Simulation summary

MACE-MPA-0 (machine-learned potential) run on LaAuPb (space group P6_3mc), strained +0.75% in shear between [1-100] and [0001] (remark: without LO-TO splitting) finished: maximum zone-center phonon frequency (no LO-TO splitting) = 121 cm⁻¹
rev-vdW-DF2+SOC run on MnS2 (manganese disulfide) (space group P-3m1), +3.6% biaxial strain in (0001), no Poisson relaxation finished: DOS within ~0.2 eV of E_F = 0.432 states/eV per atom, largest atomic spin magnetic moment = 2.893 μ_B, maximum magnitude of the site-projected orbital moment = 0.002 μ_B [experiment: unstrained MnS2 (pyrite, Pa-3): ordered moment 5 μB (for Mn)]
PBEsol run on zinc-blende aluminum nitride, pressure: 3 GPa finished: m_e* = 0.36 mₑ
WC run on Mg5Ag6In (space group Immm) finished: DOS within ~0.4 eV of E_F = 0.267 states/eV per atom
LDA run on CH4N2O (space group P4/nmm) finished: second-order elastic constant C11 = 56.62 GPa, second-order elastic constant C12 = 15.90 GPa, second-order elastic constant C13 = 24.84 GPa, second-order elastic constant C33 = 76.08 GPa, second-order elastic constant C44 = -0.27 GPa
PBEsol run on Ca4SbAsBr2 (space group I-4m2) finished: formation enthalpy = -1.54 eV atom⁻¹
r²SCAN+SOC run on Hf2In2C (space group R-3m) finished: calculated VBM–CBM gap = 0.00 eV
PBEsol run on Hg3S2Se (space group R3m) (remark: without LO-TO splitting) finished: maximum zone-center phonon frequency (no LO-TO splitting) = 269 cm⁻¹